crystal & symmetry & system & functional & density of states within about 0.2 eV of the Fermi level [states/eV per atom] \\
\hline
BaAu₂InSn & P4/nmm, tetragonal & (110) facet, d_slab = 4.9 Å & HSE06 & 0.484 \\